Experimentally, NO2F (solid) has a density of 1.92 g/cm³. When NO2F (C2/c) is calculated with r2SCAN+rVV10, the density is 2.13 g/cm³, the energy above competing phases is -133 meV/atom and the cohesive energy is 3.37 eV/atom.
We ran r2SCAN+rVV10 on NaSn2N2 (sodium tin nitride) (R-3m) and found that its contrast of the reflectance between polarisations at 1064 nm is 44 points.
We ran HSE06 on CuHgInTe3 (P21) and found that its computed least direct gap is 0.68 eV, its density is 6.57 g/cm³ and its energy above competing phases is 10 meV/atom.
When rhombohedral FeCuO2 is calculated with r2SCAN+U with independent particles and r2SCAN+U's gap, the electronic permittivity by independent particles is 8.00, the absorption coefficient at 589 nm is 12.37 per μm and the limiting solar efficiency of a film 30 nm thick is 12.2 %.
We ran r²SCAN on BiTa3S6 (bismuth tantalum sulfide) (P-62m) and found that its formation energy is -1.07 eV/atom.
When Hf2CoCuSn2 (P-4m2) (temperature: 300) is calculated with Boltzmann equation in r2SCAN, the mean lattice thermal conductivity in r2SCAN at 300 K is 13.1 W/(m K), the lattice thermal conductivity in its worst direction at 300 K by the Boltzmann equation in r2SCAN is 11.74 W/(m K), the ratio of the best direction's lattice thermal conductivity to the worst's at 300 K by the Boltzmann equation in r2SCAN is 1.18, the mean width of the phonons, as a share of their frequency, at 300 K by the Boltzmann equation in r2SCAN is 0.57 % and the share of the lattice thermal conductivity that is tunnelling between modes at 300 K by the Boltzmann equation in r2SCAN is 0.61 %.
We ran HSE06 on CaSi(BO3)2 (R-3) and found that its computed least direct gap is 7.97 eV.
We ran r²SCAN on Ni2Be3Si (nickel beryllium silicide) (P-3m1) and found that its shear modulus is 84.9 GPa and its Young's modulus is 221 GPa.
We ran r²SCAN on the (130) face of ordered Hf0.5Ti0.5Nb2O4N2 (C2/m) and found that its surface energy is 0.80 J/m2.
We ran r2SCAN+rVV10 on the (10-14) face of ordered MgSe0.5S0.5 (R-3m) and found that its surface energy is 0.71 J/m2.
When Li2MgSn2Te4 (lithium magnesium tin telluride) (R-3m) is calculated with r2SCAN+rVV10, the lowest optical vibration at Γ is 38 cm⁻¹, the highest vibration at Γ, with the longitudinal shift is 336 cm⁻¹ and the mean frequency of the polar vibrations is 58 cm⁻¹.
We ran Boltzmann equation in PET-OMat, on a structure that the potential relaxed and DFT didn't on Sr3UO6 (strontium uranium oxide) (R-3) (temperature: 600) and found that its mean lattice thermal conductivity at 600 K by the Boltzmann equation in a learned potential is 2.52 W/(m K), its lattice thermal conductivity in its best direction at 600 K by the Boltzmann equation in a learned potential is 2.62 W/(m K), its lattice thermal conductivity in its worst direction at 600 K by the Boltzmann equation in a learned potential is 2.33 W/(m K), its ratio of the best direction's lattice thermal conductivity to the worst's at 600 K by the Boltzmann equation in a learned potential is 1.13, its mean lattice thermal conductivity with one isotope of each element at 600 K by the Boltzmann equation in a learned potential is 2.52 W/(m K) and its mean width of the phonons, as a share of their frequency, at 600 K by the Boltzmann equation in a learned potential is 5.60 %.
We ran r²SCAN on the (110) face of CaAg2Si2 (calcium silver silicide) (P4/nmm) and found that its surface energy is 0.84 J/m2.
We ran r²SCAN on Tb6IrSe5 (terbium iridium selenide) (C2/m) and found that its density is 8.61 g/cm³ and its states at Fermi level is 0.57 per eV per atom.
We ran r2SCAN+rVV10 on HfGeSe3 (Pnma) and found that its volume is 26.0 Å³/atom.
We ran r²SCAN on Mn4Co8Ga3Si (manganese cobalt gallium silicide) (R-3m) and found that its formation energy is -0.29 eV/atom.
When V2C (vanadium carbide) (P4_2/mnm) is calculated with r2SCAN, with independent particles, the film's extinction coefficient k at 365 nm is 2.64 and the film's refractive index n at 365 nm is 2.67.
When HfTeSe2 (P2_1/m) is calculated with vdW-DF-cx, the density is 7.89 g/cm³, the energy above competing phases is 72 meV/atom and the states at Fermi level is 0.18 per eV per atom.
When Tl2CdTaS2 (thallium cadmium tantalum sulfide) (R3m) is calculated with r2SCAN+rVV10, the formation energy is -0.63 eV/atom.
We ran r²SCAN on MnSi6C5N2 (Pnnm) and found that its magnetic moment is 0.00 μB/atom.
We ran r2SCAN+rVV10 on Na3SbTe3 (R3c) and found that its change of the mean refractive index with pressure is 118.42 10⁻³ per GPa, its largest stress-optic coefficient is 169.2 per TPa, its largest acousto-optic figure of merit for longitudinal sound is 1798.61 10⁻¹⁵ s³/kg and its largest Brillouin figure n⁷p²/ρv is 3368 10⁻⁹ m² s/kg.
We ran r²SCAN on the Hf-Mn-Co-Al compound HfMnCo4Al2 (P4/mmm) and found that its volume is 12.4 Å³/atom.
When Li2InIrS4 (lithium indium iridium sulfide) (R-3m) is calculated with r2SCANh, the formation energy is -0.99 eV/atom.
We ran r²SCAN on Ti3CN2 (C2/m) and found that its formation energy is -1.66 eV/atom.